formula, space group, case, theory, remark, energy of formation [eV]
ordered PbZr0.75Ti0.25O3, "I4mm, tetragonal", "neutral O vacancy, Wyckoff position 8d at (0.24, 0, 0.82), in the O-rich limit", r2SCAN meta-GGA, "Another defect let the crystal relax to a form that is 3 meV per atom lower, so the crystal is unstable at 0 K, and these numbers are for the undistorted form", 4.96
double perovskite IrNiSr2O6, "P2_1/c, monoclinic", "neutral Sr vacancy, Sr-rich", r2SCAN+U, -, 8.83
FeAsO4, P-1, "neutral As vacancy, As-rich", r2SCAN+U, -, 8.48
thiospinel Ni2CoS4, Fd-3m, "neutral Co vacancy, Co-rich", r2SCAN meta-GGA, -, 1.89
MgNiAl4, Pmma, "neutral Mg vacancy, Mg-rich", r2SCAN meta-GGA, -, 0.87
beta-CrPO4, -, "neutral P vacancy, P-rich", r2SCAN+U, -, 11.00
Ni2W(CN)8, I4/mcm, "neutral Ni vacancy, Ni-rich", r2SCAN meta-GGA, -, 5.00
BaP2O6, "P2_12_12_1, orthorhombic", "neutral P vacancy, 4a site (0.04, 0.32, 0.65), P-rich conditions", r2SCAN meta-GGA, -, 10.03
Ni2GaO4, Fd-3m, "neutral O vacancy, O-rich", r2SCAN+U, -, 2.49
GaSe, P-6m2, "neutral Se vacancy, site 2g at 0 0 0.35, Se-rich", r2SCAN+rVV10, -, 3.19
cation-ordered rock-salt NbLi3O4, -, "neutral O vacancy, Wyckoff 8c, x = 0.11, y = 0.11, z = 0.11, oxygen-rich", r2SCAN meta-GGA, -, 6.00
hibonite (Al12CaO19), -, "neutral Al vacancy, aluminum-rich environment, crystallographic site 12k at (x, y, z) = (0.17, 0.34, 0.11)", r2SCAN meta-GGA, -, 11.29